Calculated properties

Crystal; Symmetry; Theory; Electron effective mass m* [m₀]
BaBeSiO4; Cm; DFT-r2SCAN; 0.52
monoclinic sodium chromium vanadium oxide (Na3Cr2VO6); C2/m, no. 12; r2SCAN+U; 3.40
rhombohedral NiSc2GeO6; R3, no. 146; r2SCAN+U; 10.00
rhombohedral AcMgGeCl; R-3m, no. 166; r2SCAN+rVV10; 0.70
cubic KAt (potassium astatide); Fm-3m, no. 225; r2SCAN+rVV10; 0.28
triclinic silver copper neptunium oxide (AgCuNp2O8); P-1, no. 2; DFT-r2SCAN; 7.10
monoclinic cesium barium thorium selenide (Cs2BaThSe4); P2/m, no. 10; r2SCAN+rVV10; 0.66
monoclinic Y4N2Te2S; C2/m, no. 12; DFT-r2SCAN; 0.68
rhombohedral Ca2SeCl2; R-3m, no. 166; r2SCAN+rVV10; 0.77
monoclinic CrGeS3; P21/m, no. 11; r2SCAN+rVV10; 3.00
orthorhombic LiTaO3 (lithium tantalate); Pnma, no. 62; DFT-r2SCAN; 1.10
trigonal MgGeWO6; P-31c, no. 163; DFT-r2SCAN; 0.86